Computed values

r²SCAN+rVV10 gives Tl2HfI4Br2 [C2/m] an energy separation ΔE to the next valence band of 0.11 eV. r2SCAN meta-GGA gives Np₃ZnNa₄N₈ [R3̄m] an enthalpy of formation of -0.82 eV/atom. r2SCAN meta-GGA gives Co₃Si₄ [Pnma] an electronic DOS at the Fermi energy of 0.14 per eV per atom. r2SCAN meta-GGA predicts that RuNiGe₄ [I4/mcm] has a plasma frequency ω_p of 4.40 eV, a v_F,rms of 5.50 ×10⁵ m/s, an interconnect figure of merit ρλ of 15.3 ×10⁻¹⁶ Ω m², a minimum plasma frequency of 3.73 eV, a maximum plasma energy ħω_p of 4.70 eV and a product of resistivity and electron mean free path along the most favourable axis of 13.7 ×10⁻¹⁶ Ω m². r2SCAN meta-GGA gives Bi₂EuO₄I [P4/mmm] a magnetic moment per atom of 0.00 Bohr magnetons per atom. HSE06 hybrid DFT gives PdSrGeO₅ [C2/c] a theoretical band gap of 1.44 eV. r2SCAN meta-GGA gives KHTeOF₄ [P2₁] an atomic volume of 15.4 Å³/atom. r2SCAN meta-GGA predicts that BiPt₄Sr₂Sb₃ [P4̄m2] has a volume-specific absorption cross-section σ_abs/V of a small sphere in H₂O (400–700 nm) of 24 μm²/μm³ and a volume-specific absorption cross-section σ_abs/V of a small sphere in H₂O (700–1350 nm) of 6.8 μm²/μm³.